DFT results

crystal & space group & system & theory & result & measured \\
\hline
K$_2$Sb$_3$Te$_6$ & C2/m, no. 12 & - & r2SCAN+rVV10 & elastic shear modulus 13 GPa; Young modulus 32 GPa & - \\
Ba2MgH6 & P-3m1 & - & hybrid DFT (HSE06) & formation energy -0.52 eV/atom & - \\
LiBeAs & P4/nmm, no. 129 & - & DFT (r2SCAN) & elastic shear modulus 38 GPa; Young modulus 92 GPa & - \\
γ-titanium aluminide & - & - & DFT-PBEsol & net magnetic moment μ 0.00 μB per atom & - \\
GaAlN2 & P3m1 & - & hybrid DFT (HSE06) & formation energy -1.03 eV/atom & - \\
BaH2 & Pnma & - & DFT (r2SCAN) & density ρ 4.17 g/cc; E$_{hull}$ (compound itself excluded from the hull) -225 meV/atom; E$_{coh}$ per atom 2.87 eV/atom & density 4.21 g/cm³ (298 K) \\
zinc peroxide(100) slab & Pa-3, no. 205 & - & DFT (r2SCAN) & surface energy σ 0.80 J/m^2 & - \\
AgOCN & P21/m & - & hybrid DFT (HSE06) & theoretical minimum vertical gap between the valence and conduction bands 4.67 eV & - \\
Sc$_3$GaO$_6$ & R-3, no. 148 & temperature: 300 & hybrid DFT (HSE06) & lattice thermal conductivity along the most conductive direction at 300 K from the Boltzmann transport equation with HSE06 12.67 W m-1 K-1; isotopically pure mean κ$_L$ at 300 K (HSE06, BTE) 12.38 W m-1 K-1; relative contribution of four-phonon processes to the scattering of heat-carrying modes at 300 K, from the Boltzmann transport equation with HSE06 2.4 %; phonon MFP at 50% of cumulative κ$_L$ at 300 K from the HSE06 Boltzmann transport equation 61.2 nm; κ$_L$ along a at 300 K (HSE06, BTE) 12.67 W m-1 K-1; κ$_L$ along b at 300 K (BTE, HSE06) 12.67 W m-1 K-1 & - \\
Zr$_{10}$NiSnSb$_4$ & I422, no. 97 & - & the bands' velocities (r2SCAN, with PBEsol's spin-orbit correction) & plasma energy ħω_p calculated with r2SCAN, including any SOC shift 2.19 eV & - \\
alpha-lanthanum metaborate & - & - & DFT (r2SCAN) & theoretical electronic band gap 5.43 eV & - \\
spinel nickel germanate & - & - & Meep, on r2SCAN+U with the gap of HSE06 & wire-grid extinction ratio (ER) at λ = 248 nm 2.6 dB; wire-grid polarizer transmittance at 248 nm 91 % & - \\